- SnAtBr [Pnma]: r²SCAN+rVV10 magnitude of the Br quadrupole coupling constant 119 MHz, highest pure quadrupole resonance frequency of bromine 59.6 MHz
- CaLaNi4Sn2 [P-6m2]: r2SCAN meta-GGA magnitude of the La quadrupole coupling constant 54.7 MHz, highest pure quadrupole resonance frequency of lanthanum 11.7 MHz, zz component of the Sn electric-field-gradient tensor in its principal axis system 17.7 ×10²¹ V/m², tin electric field gradient (EFG) asymmetry parameter 0.00
- SrCaCdBr6 [P-31c]: r²SCAN+rVV10 magnitude of the Ca quadrupole coupling constant 0.270 MHz, highest pure quadrupole resonance frequency of calcium 0.058 MHz, zz component of the Cd electric-field-gradient tensor in its principal axis system -0.20 ×10²¹ V/m², cadmium electric field gradient (EFG) asymmetry parameter 0.00, zz component of the Br electric-field-gradient tensor in its principal axis system -13.6 ×10²¹ V/m², bromine electric field gradient (EFG) asymmetry parameter 0.98
- CaLa2Au8 [C2/m]: r2SCAN meta-GGA magnitude of the La quadrupole coupling constant 37.7 MHz, highest pure quadrupole resonance frequency of lanthanum 7.98 MHz
- Ti2FeNiIr2Ga2 [P-4m2]: r2SCAN meta-GGA magnitude of the Ga quadrupole coupling constant 4.10 MHz, highest pure quadrupole resonance frequency of gallium 2.20 MHz
- CaTiSi2O7 [C2]: r2SCAN meta-GGA magnitude of the Ti quadrupole coupling constant 20.5 MHz, highest pure quadrupole resonance frequency of titanium 4.38 MHz, zz component of the Si electric-field-gradient tensor in its principal axis system -2.38 ×10²¹ V/m², silicon electric field gradient (EFG) asymmetry parameter 0.86
- NaAlW2O8 [C2/c]: r2SCAN meta-GGA magnitude of the Al quadrupole coupling constant 2.14 MHz, highest pure quadrupole resonance frequency of aluminum 0.628 MHz, zz component of the W electric-field-gradient tensor in its principal axis system 13.2 ×10²¹ V/m², tungsten electric field gradient (EFG) asymmetry parameter 0.35
- Sr2Pt6GeAs [C2/m]: r2SCAN meta-GGA magnitude of the Ge quadrupole coupling constant 41.9 MHz, highest pure quadrupole resonance frequency of germanium 6.98 MHz, zz component of the As electric-field-gradient tensor in its principal axis system 3.42 ×10²¹ V/m², arsenic electric field gradient (EFG) asymmetry parameter 0.19, magnitude of the As quadrupole coupling constant 25.7 MHz, highest pure quadrupole resonance frequency of arsenic 12.9 MHz
- PdIn4 [P4/mmm]: r2SCAN meta-GGA magnitude of the In quadrupole coupling constant 222 MHz, highest pure quadrupole resonance frequency of indium 36.8 MHz
- SrCaCuGe2Si [Fmmm]: r2SCAN meta-GGA magnitude of the Ca quadrupole coupling constant 0.238 MHz, highest pure quadrupole resonance frequency of calcium 0.048 MHz, zz component of the Cu electric-field-gradient tensor in its principal axis system 4.91 ×10²¹ V/m², copper electric field gradient (EFG) asymmetry parameter 0.26, magnitude of the Cu quadrupole coupling constant 26.1 MHz, highest pure quadrupole resonance frequency of copper 13.2 MHz
- CsNbF6 [R-3]: r2SCAN meta-GGA magnitude of the Nb quadrupole coupling constant 13.3 MHz, highest pure quadrupole resonance frequency of niobium 2.22 MHz, zz component of the F electric-field-gradient tensor in its principal axis system 3.34 ×10²¹ V/m², fluorine electric field gradient (EFG) asymmetry parameter 0.24
- C5H7N3OS [P-1]: r²SCAN+rVV10 magnitude of the S quadrupole coupling constant 37.3 MHz, highest pure quadrupole resonance frequency of sulfur 20.7 MHz